DFT results

Ga1 In1 O4 Zn1 (P2/m, monoclinic), Al at the Ga position adjacent to a Ga vacancy (Al_Ga–V_Ga), long-range-ordered alloy by HSE (remark: the host may rearrange around Al_Ga–v_Ga(0); Al_Ga–v_Ga can rearrange into a lower defect) -> metastable (-1/0) charge transition level above the VBM 1.85 eV, metastable (-1/0) charge transition level below the CBM 1.13 eV
As1 Ge2 P3 Zn2 (C2, monoclinic), Zn vacancy (V_Zn) by HSE (remark: further charges may be stable) -> (+1/+2) charge transition level above the VBM 0.14 eV, (+1/+2) charge transition level below the CBM 1.66 eV, (0/+1) charge transition level above the VBM 0.31 eV, (0/+1) charge transition level below the CBM 1.48 eV, (-2/0) charge transition level above the VBM 0.42 eV, (-2/0) charge transition level below the CBM 1.38 eV
Ba2 Ga1 Nb1 O6 (Fm-3m, cubic), Dy at the Ba position (Dy_Ba), under the most favorable growth conditions for the defect by r²SCAN with HSE06 band edges (remark: further charges may be stable) -> E_form at the VBM (q = +1) -1.69 eV, E_form at the VBM (q = 0) 2.33 eV
Mg1 S1(11-20) slab (R3m, rhombohedral), outermost layer Mg1 S1, subsurface Mg1 S1, from the bulk band edges by r²SCAN -> ionization potential 6.83 eV
C1 N7 Ta8(311) slab (Fm-3m, cubic), outermost layer N (out of CN3), subsurface a half-occupied layer of Ta, a half-occupied layer of N and 4 Ta by r²SCAN -> work function Φ 3.82 eV
Mn1 S2 Zn1(11-20) slab (P3m1, trigonal), outermost layer Mn1 S2 Zn1, subsurface Mn1 S2 Zn1, from the bulk band edges by r²SCAN -> conduction band minimum below the vacuum level 3.53 eV
As1 Rh1 Sc1(0001) slab (P-62m, hexagonal), outermost layer Rh3As2, subsurface Sc3As by r²SCAN -> work function Φ 5.33 eV
Ca7CuPt2O12 (C2), (100) surface, ending in half a plane of O over half a plane of O and Ca3Cu, from the bulk band edges by r²SCAN -> conduction band minimum below the vacuum level 3.52 eV
Cs3 Pm1 Pr2 S6 (C2/m, monoclinic), Cs-on-Pr antisite defect (Cs_Pr) by HSE (remark: further charges may be stable; 4f levels left out) -> (-2/-1) charge transition level above the VBM 0.72 eV, (-2/-1) charge transition level below the CBM 2.28 eV
AlB2-type MgB2 (P6/mmm), dilute Si solute by r²SCAN (remark: it replaces B) -> ΔH_sol at saturation 1.11 eV, ΔV on adding the solute 12.2 Å³ per solute atom, strongest impurity–vacancy binding energy (vacancy on a neighbouring site) 0.54 eV
B4 Mo1 Y1 (Pbam, orthorhombic) by r²SCAN with HSE06 band edges -> p-type pinning level above the valence band edge -1.43 eV, depth of the n-type pinning level below E_C -1.10 eV
Si, substitutional Sn adjacent to O at an interstitial site (Sn_Si–O_i) by HSE (remark: shallow levels aren't counted) -> lowest-energy charge state throughout the bandgap 0 e
La4 Ni1 Si3(011) slab (Pmm2, orthorhombic), outermost layer a half-occupied layer of La, subsurface 2 La and NiSi and, on the other side, outermost layer a half-occupied layer of La, subsurface 2 Si by r²SCAN -> surface energy averaged over both terminations 1.16 J m⁻², mean tensile surface stress averaged over in-plane directions 1.6 N/m
Ba1 O3 Sr2 (P-3m1, trigonal), native Sr interstitial (Sr_i) by r²SCAN with HSE06 band edges (remark: further charges may be stable) -> (+1/+2) charge transition level above the VBM 4.11 eV, (+1/+2) charge transition level below the CBM 0.05 eV, (0/+1) charge transition level above the VBM 4.14 eV, (0/+1) charge transition level below the CBM 0.01 eV
Al2 As4 Ca3 (C2/c, monoclinic), La at the Ca position (La_Ca), 8f site at (0.12, 0.37, 0.98), most favorable growth conditions for the defect by r²SCAN with HSE06 band edges (remark: further charges may be stable) -> E_form (E_F at midgap) 0.70 eV
stannite Cu2CdSiTe4 (I-42m, tetragonal), H at an interstitial site (H_i), under the most favorable growth conditions for the defect by r²SCAN+rVV10 with HSE06 band edges -> E_form at the VBM (q = +1) 1.36 eV, E_form at the VBM (q = -1) 2.19 eV
B8 BeSe(10-10) slab, outermost layer Se, subsurface 2 Be, from the bulk band edges by HSE -> ionization potential 5.99 eV
Ag1 Te2 Y1(001) slab (P-42_1m, tetragonal), outermost layer 2 Te, subsurface Y, from the bulk band edges by HSE -> ionization potential 5.14 eV
Mo2Si (I4/mcm), (110) surface, ending in Mo over 2 Si by r²SCAN -> work function Φ 4.13 eV
Br8 Mn3 Sr1 (R-3m, rhombohedral) by r²SCAN+U+rVV10 -> single-layer total magnetization 15 μB per formula unit, layer thickness z_max − z_min from atomic coordinates 3.12 Å, monolayer strain on release from the crystal -0.2 %, center-to-center distance between adjacent layers in the bulk 6.25 Å, minimum interlayer atom–atom distance 3.82 Å
PdPtAgZn (P4mm), (001) surface, ending in Pd over Zn and, on the other side, ending in Ag over Pt by r²SCAN -> surface energy averaged over both terminations 1.38 J m⁻², mean tensile surface stress averaged over in-plane directions 1.3 N/m
Rh1 Sc1 Zn4(110) slab (F-43m, cubic), outermost layer 2 Zn, subsurface ScRhZn2, from the bulk band edges by r²SCAN -> conduction band minimum below the vacuum level 3.30 eV
SrZrO3 (Pnma), Al on Zr's site by r²SCAN with HSE06 band edges (remark: further charges may be stable) -> unpaired-spin count for q = +2 1, unpaired-spin count for q = 0 1, unpaired-spin count for q = -1 0.00
O4 Se1 Te1 (Cc, monoclinic), S at the O position (S_O), site 4a: 0.5 0.25 0.82 by HSE (remark: further charges may be stable) -> (+2/+4) charge transition level above the VBM 0.75 eV, (+2/+4) charge transition level below the CBM 3.44 eV, (0/+2) charge transition level above the VBM 1.27 eV, (0/+2) charge transition level below the CBM 2.92 eV, (-2/0) charge transition level above the VBM 2.92 eV, (-2/0) charge transition level below the CBM 1.27 eV